First-principles data

* Ni2CoTeO6 (R3), at 600 K: r2SCAN+U median mean free path Λ of thermal energy carriers 26 nm, median velocity of the phonons responsible for heat conduction 3.4 km s⁻¹, τ_median of heat-conducting phonons 6.5 ps
* half-Heusler YNiBi, at 600 K: DFT-r2SCAN median mean free path Λ of thermal energy carriers 16 nm, median velocity of the phonons responsible for heat conduction 2.2 km s⁻¹, τ_median of heat-conducting phonons 6.4 ps
* RuSeS (P213), at 600 K: DFT-r2SCAN median mean free path Λ of thermal energy carriers 42 nm, median velocity of the phonons responsible for heat conduction 3.6 km s⁻¹, τ_median of heat-conducting phonons 10 ps
* LiMnVF6 (P42nm), at 300 K: r2SCAN+U median mean free path Λ of thermal energy carriers 9.5 nm, median velocity of the phonons responsible for heat conduction 2.6 km s⁻¹, τ_median of heat-conducting phonons 3.1 ps
* Nb2S9 (P-1, No. 2), at 600 K: r2SCAN+rVV10 median mean free path Λ of thermal energy carriers 14 nm, median velocity of the phonons responsible for heat conduction 2.2 km s⁻¹, τ_median of heat-conducting phonons 6.3 ps
* Sr3GaN3 (P6_3/m, No. 176), at 300 K: DFT-r2SCAN median mean free path Λ of thermal energy carriers 48 nm, median velocity of the phonons responsible for heat conduction 2.8 km s⁻¹, τ_median of heat-conducting phonons 16 ps
* HfTi2Pd4Sb4 (I-42m, No. 121), at 600 K: DFT-r2SCAN median mean free path Λ of thermal energy carriers 55 nm, median velocity of the phonons responsible for heat conduction 2.2 km s⁻¹, τ_median of heat-conducting phonons 18 ps
* LaGaSe2 (Cm), at 300 K: r2SCAN+rVV10 median mean free path Λ of thermal energy carriers 31 nm, median velocity of the phonons responsible for heat conduction 2.2 km s⁻¹, τ_median of heat-conducting phonons 13 ps
* SrAgF4 (C2/m), at 300 K: DFT-r2SCAN median mean free path Λ of thermal energy carriers 19 nm, median velocity of the phonons responsible for heat conduction 2.2 km s⁻¹, τ_median of heat-conducting phonons 8.1 ps
* AgInGeSe4 (I-4, No. 82), at 600 K: r2SCAN+rVV10 median mean free path Λ of thermal energy carriers 38 nm, median velocity of the phonons responsible for heat conduction 1.8 km s⁻¹, τ_median of heat-conducting phonons 21 ps
* CsBeCrSe3 (Cmcm), at 300 K: r2SCAN+rVV10 median mean free path Λ of thermal energy carriers 14 nm, median velocity of the phonons responsible for heat conduction 1.9 km s⁻¹, τ_median of heat-conducting phonons 8.3 ps
* AgBi2RuO8 (Cmmm, No. 65), at 300 K: DFT-r2SCAN median mean free path Λ of thermal energy carriers 30 nm, median velocity of the phonons responsible for heat conduction 2.6 km s⁻¹, τ_median of heat-conducting phonons 9.6 ps
* Zn2Si2As3P (C2, No. 5), at 600 K: DFT-r2SCAN median mean free path Λ of thermal energy carriers 140 nm, median velocity of the phonons responsible for heat conduction 3.1 km s⁻¹, τ_median of heat-conducting phonons 41 ps
* Sr3CaS4 (P4/mmm, No. 123), at 300 K: r2SCAN+rVV10 median mean free path Λ of thermal energy carriers 42 nm, median velocity of the phonons responsible for heat conduction 2.7 km s⁻¹, τ_median of heat-conducting phonons 15 ps
* Gd5V2O12 (C2, No. 5), at 300 K: r2SCAN+U median mean free path Λ of thermal energy carriers 65 nm, median velocity of the phonons responsible for heat conduction 2.9 km s⁻¹, τ_median of heat-conducting phonons 20 ps
* Sr2SnO2Se2 (C2/m, No. 12), at 600 K: DFT-r2SCAN median mean free path Λ of thermal energy carriers 8.8 nm, median velocity of the phonons responsible for heat conduction 2.2 km s⁻¹, τ_median of heat-conducting phonons 3.8 ps
* Mg30NiVO32 (P4/mmm, No. 123), at 600 K: r2SCAN+U median mean free path Λ of thermal energy carriers 110 nm, median velocity of the phonons responsible for heat conduction 6.2 km s⁻¹, τ_median of heat-conducting phonons 20 ps
* Ba2NiUO6 (Fm-3m, No. 225), at 600 K: r2SCAN+U median mean free path Λ of thermal energy carriers 3.8 nm, median velocity of the phonons responsible for heat conduction 2.6 km s⁻¹, τ_median of heat-conducting phonons 2.0 ps
* Zr2Se3S3 (Pm, No. 6), at 600 K: r2SCAN+rVV10 median mean free path Λ of thermal energy carriers 30 nm, median velocity of the phonons responsible for heat conduction 2.4 km s⁻¹, τ_median of heat-conducting phonons 9.7 ps
* half-Heusler TaFeSb, at 600 K: DFT-r2SCAN median mean free path Λ of thermal energy carriers 30 nm, median velocity of the phonons responsible for heat conduction 2.8 km s⁻¹, τ_median of heat-conducting phonons 10 ps
* ScSbO4 (Cmmm), at 300 K: DFT-r2SCAN median mean free path Λ of thermal energy carriers 64 nm, median velocity of the phonons responsible for heat conduction 4.2 km s⁻¹, τ_median of heat-conducting phonons 15 ps
* Zn3(AsO4)2 (P2_1/c, No. 14), at 300 K: DFT-r2SCAN median mean free path Λ of thermal energy carriers 6.7 nm, median velocity of the phonons responsible for heat conduction 2.3 km s⁻¹, τ_median of heat-conducting phonons 3.2 ps
* KMgAs (P4/nmm, No. 129), at 600 K: r2SCAN+rVV10 median mean free path Λ of thermal energy carriers 11 nm, median velocity of the phonons responsible for heat conduction 2.5 km s⁻¹, τ_median of heat-conducting phonons 4.0 ps
* wurtz-stannite Cu2FeSiS4, at 300 K: DFT-r2SCAN median mean free path Λ of thermal energy carriers 150 nm, median velocity of the phonons responsible for heat conduction 2.7 km s⁻¹, τ_median of heat-conducting phonons 43 ps